Simulation summary

At the HSE06 level, Cr substituting for Ti (Cr_Ti) in antiferrodistortive SrTiO3 (charge -1, spin 3/2, about C1 symmetry, nucleus: Ti with 6 O at 1.86 to 2.05 Å, 3.84 Å from the atom with the most spin, mean of 3 alike) (remark: hardly checked against measurements for such a metal; some of the distortion may be the host's own; its structure isn't quite that of the measured centre) shows a ⁴⁷Ti principal hyperfine coupling constant (smallest in magnitude) of 0.87 MHz, a principal titanium-47 hyperfine parameter of intermediate magnitude of 0.94 MHz, a largest-magnitude principal value of the ⁴⁷Ti hyperfine tensor of 0.96 MHz and a core-polarization contribution to the ⁴⁷Ti isotropic hyperfine coupling of 0.18 MHz.

At the HSE06 level, Al on Si's site next to Ti on Hf's site in HfSiO4 (space group I41/amd) (charge 0, spin 1/2, about Cs symmetry, nucleus: Ti with 8 O at 1.93 to 2.31 Å, part of the defect, 2.12 Å from the atom with the most spin) (remark: transition-metal guests' couplings missed their lab check) shows a ⁴⁷Ti principal hyperfine coupling constant (smallest in magnitude) of 2.71 MHz, a principal titanium-47 hyperfine parameter of intermediate magnitude of 2.90 MHz, a largest-magnitude principal value of the ⁴⁷Ti hyperfine tensor of 3.09 MHz and a core-polarization contribution to the ⁴⁷Ti isotropic hyperfine coupling of -1.26 MHz.

According to HSE06, a vacancy of O in rutile TiO2 (space group P42/mnm) (charge 0, spin 1, about C1 symmetry, nucleus: Ti with 6 O at 1.98 to 2.05 Å, 7.52 Å from the atom with the most spin) (remark: hardly checked against measurements for such a metal; much of the isotropic part may be the PAW potential's error; the orbital term is left out, and may be large) has a ⁴⁷Ti principal hyperfine coupling constant (smallest in magnitude) of 5.72 MHz, a principal titanium-47 hyperfine parameter of intermediate magnitude of 10.6 MHz, a largest-magnitude principal value of the ⁴⁷Ti hyperfine tensor of 27.4 MHz and a core-polarization contribution to the ⁴⁷Ti isotropic hyperfine coupling of 23.0 MHz.

According to HSE06, a F–Ti defect pair (F_i–Ti_Si) in 4H-SiC (4H polytype, charge 0, spin 1/2, on the quasi-cubic site of Si, about Cs symmetry, nucleus: Ti with 1 F at 1.87 Å, 4 C at 1.99 to 2.20 Å and 3 Si at 2.53 to 2.58 Å, part of the defect and with the most spin) (remark: transition-metal guests' couplings missed their lab check; this charge is never the stable one; much of the isotropic part may be the PAW potential's error; the orbital term is left out, and may be large) has a ⁴⁷Ti principal hyperfine coupling constant (smallest in magnitude) of 12.9 MHz, a principal titanium-47 hyperfine parameter of intermediate magnitude of 23.3 MHz, a largest-magnitude principal value of the ⁴⁷Ti hyperfine tensor of 51.9 MHz and a core-polarization contribution to the ⁴⁷Ti isotropic hyperfine coupling of 39.5 MHz.